Simulation summary

Pbcn Mo2C(010) on Pnma Ca2GeO4(100) by r2SCAN+rVV10 with HSE06 band edges (remark: this method failed a lab check: a barrier's change between two metals on one substrate) => electron barrier 1.11 eV, hole barrier 4.34 eV
hexagonal Ta<sub>4</sub>AlC<sub>3</sub> (0001)/monoclinic Ta<sub>2</sub>Te<sub>3</sub> (20-1) by r2SCAN+rVV10 => work of separation 1.62 J/m², shortest distance across 2.68 Å, contact potential 0.09 eV
Hf3Mo on amorphous HfO2 by r²SCAN (remark: a learned potential made the glass) => work function of the parted electrode 3.583 eV, unrelaxed work of separation 3.585 J/m²
Fm-3m TiN(100) on Fm-3m MnO(100) by r2SCAN+rVV10 with HSE06 band edges (remark: this method failed a lab check: a barrier's change between two metals on one substrate) => electron barrier 0.63 eV, hole barrier 2.38 eV
a-Zr<sub>0.6</sub>Dy<sub>0.4</sub>O<sub>1.54</sub>N<sub>0.17</sub> on top of Ge by r²SCAN (remark: a learned potential made the glass; this method failed its lab check) => insulator density 6.496 g/cm³, insulator's optical permittivity 4.514
junction between AlGaSb (12.5% Al) and InAs, strained to GaSb (110) by HSE06 with spin–orbit coupling => electron barrier from the first layer into the second -1.010 eV, hole barrier from the first layer into the second 0.550 eV, computed first layer's gap 0.714 eV, computed second layer's gap 0.253 eV
LaPd<sub>3</sub>/Ge (001) by r²SCAN => interface energy -0.06 J/m²
Sb/ZnS (110) by r2SCAN with HSE06 band edges (remark: this method failed a lab check: a barrier's change between two contacts on one III–V crystal; this method failed a lab check: a barrier's change between two nitrides or other such compounds on Si or Ge) => electron barrier 1.39 eV, hole barrier 1.97 eV
orthorhombic RuP<sub>2</sub> (101)/cubic CdS (100) interface by r2SCAN+rVV10 with HSE06 band edges => valence offset (film less substrate) 1.10 eV, conduction offset (film less substrate) 0.03 eV
enargite-type Cu<sub>3</sub>PSe<sub>4</sub> (010)/orthorhombic Rb<sub>2</sub>Se<sub>3</sub> (110) by r2SCAN+rVV10 => work of separation 0.41 J/m², shortest distance across 2.38 Å, interface dipole 1.33 eV
ThO<sub>2</sub> (111)/Au (001) interface by r2SCAN+rVV10 (remark: this method failed a lab check: a work of adhesion's change between two substrates) => work of separation 0.85 J/m², work of adhesion (at most twice the metal's surface energy) 0.85 J/m², contact angle 113 degrees
Li/ZnSe (001) by r²SCAN => interface energy -3.78 J/m²
Ag<sub>3</sub>Ta–a-HfO<sub>2</sub> interface by r²SCAN (remark: a learned potential made the glass; this method failed a lab check: effective work function on HfO₂) => effective work function 3.894 eV
Aea2 Si2CN4(100) on Im-3m Ta(100) by r2SCAN+rVV10 (remark: this method missed its lab check) => electronic permittivity of the film along the normal 2.87
Pt substituting for Ti at the TiSi(111)/Si(001) interface, areal density 0.56 × 10¹⁴ cm⁻² by r²SCAN (remark: another sort of site lies lower; a nearly equal site gives another shift; an idealized interface; this method failed its lab check) => segregation energy (from the interior of TiSi) -1.02 eV, shift of the electron barrier (doped less clean) -0.03 eV
β-TeO<sub>3</sub> (10-11)/trirutile MgTa<sub>2</sub>O<sub>6</sub> (100) interface by r2SCAN+rVV10 with HSE06 band edges => valence offset (film less substrate) -0.30 eV, conduction offset (film less substrate) -1.59 eV
TaRu/InP (001) by r2SCAN with HSE06 band edges (remark: this method failed its lab check) => electron barrier 0.28 eV, hole barrier 1.05 eV
a-Be<sub>0.9</sub>Lu<sub>0.1</sub>O<sub>0.64</sub>N<sub>0.27</sub> on top of GaN by r2SCAN with hybrid band edges (remark: a learned potential made the glass) => hole barrier 0.454 eV
orthorhombic BiVO<sub>4</sub> (010)/rhombohedral GaF<sub>3</sub> (01-12) interface by r2SCAN+rVV10 with HSE06 band edges => valence offset (film less substrate) 2.85 eV, conduction offset (film less substrate) -1.37 eV
monolayer HfNI stacked on monolayer SnS by r2SCAN+rVV10 => binding energy 16.49 meV/Å², spacing 3.60 Å, interface dipole -0.147 eV
cubic Sc<sub>2</sub>O<sub>3</sub> (100)/orthorhombic AlGaN<sub>2</sub> (010) [wurtzite (10-10)] by r2SCAN+rVV10 => work of separation 1.11 J/m², shortest distance across 1.80 Å, interface dipole -0.10 eV
Fm-3m Cu(111) on Fm-3m LaP(100) by r2SCAN+rVV10 (remark: this method failed a lab check: work of separation) => work of separation 1.76 J/m²
1L-WSSe (S side down) supported on ZrSiSe by r2SCAN+rVV10 with HSE06 band edges (remark: this method failed a lab check: a barrier's change between two contacts, against spectra) => electron barrier 0.942 eV, hole barrier 0.988 eV
Fd-3m Ge(110) on F-43m GaAs(110) by r2SCAN+rVV10 with dielectric-dependent hybrid r2SCAN band edges (remark: this method missed its lab check) => conduction offset (film less substrate) -0.11 eV; vs experimental value: the interface of Ge with GaAs: conduction band offset 0.27 eV (GaAs's edge is the higher)
hexagonal Cr<sub>2</sub>AlC (0001)/NaCl-type NdS (100) by r2SCAN+rVV10 => work of separation 2.23 J/m², shortest distance across 2.37 Å, contact potential 2.32 eV
hexagonal Hf (0001)/cubic ScPt<sub>3</sub> (111) by r2SCAN+rVV10 => work of separation 4.92 J/m², shortest distance across 2.75 Å, contact potential -0.38 eV
Sb_Si substitutional defect at the C54 TiSi<sub>2</sub>(111)/Si(001) interface, areal density 0.56 × 10¹⁴ cm⁻² by r²SCAN (remark: the reference site may not be converged; an idealized interface; this method failed its lab check) => segregation energy (from the interior of Si) -0.89 eV, segregation energy (from the interior of C54-TiSi2) -1.06 eV
tetragonal InGaSb<sub>2</sub> (100) [zincblende (110)]/orthorhombic PbBr<sub>2</sub> (100) interface by r2SCAN+rVV10 with HSE06 band edges => valence offset (film less substrate) 2.83 eV
baddeleyite-structured ZrO<sub>2</sub> (111)/AgMg (110) interface by r2SCAN+rVV10 => spacing 1.59 Å
rhombohedral RbNdS<sub>2</sub> (10-14)/cubic PbTiO<sub>3</sub> (100) by r2SCAN+rVV10 => work of separation 0.82 J/m², shortest distance across 2.41 Å, interface dipole -0.40 eV
cubic NiAl (110)/fluorite-type NiSi<sub>2</sub> (110) by r2SCAN+rVV10 => work of separation 2.51 J/m², shortest distance across 2.22 Å, contact potential 0.13 eV
cubic AlAs (110)/chalcopyrite AgAlTe<sub>2</sub> (101) interface by r2SCAN+rVV10 with HSE06 band edges => valence offset (film less substrate) -0.04 eV, conduction offset (film less substrate) -0.02 eV